Calculated properties

r2SCAN predicts that an In atom (bonded to 6 O; 2.63 Å from the defect) at interstitial H (charge -1; as a hydroxyl; nearest metals Zn at 2.4 Å, Zn at 2.5 Å, Zn at 2.6 Å, In at 2.6 Å and Ga at 2.8 Å) in amorphous InGaZnO4 (remark: such values missed their lab check, which had only other elements; a learned potential made the glass; it may ionize in a larger cell; metals trap two of the electrons, and in HSE06 such forms are almost never as stable as charge +1) has an indium-115 quadrupolar coupling C_Q of 187 MHz and an electric-field-gradient (EFG) asymmetry η of 0.47.